DFT results

## CaZn11 [I4_1/amd]
r²SCAN results
atomic volume: 15.5 Å3/atom

## AgAu2Sc2InO6 [C2/m]
HSEsol results
ΔEf: -1.96 eV/atom